Calculated properties

Formula; Space group; System; Theory; Remark; Result
SrAu2Al2; P4/nmm; (100) surface, ending in SrAu2Al2 over SrAu2Al2; r2SCAN; -; "shift of the outer Sr atoms toward the vacuum, relative to the slab midplane 0.01 Å; shift of the outer Au atoms toward the vacuum, relative to the slab midplane -0.13 Å"
BaCu4S3; Cmcm; Cl on S's site, site 8f at 0 0.35 0.55, in the growth that favours it most; r2SCAN with HSE06 band edges; "further charges may be stable; The perfect crystal gains by a distortion that a defect or a carrier set off in another calculation, so it is probably unstable at 0 K, and these numbers are for the undistorted form"; "formation energy (charge +1, Fermi level at VBM) 0.76 eV; formation energy (charge -1, Fermi level at VBM) 2.98 eV"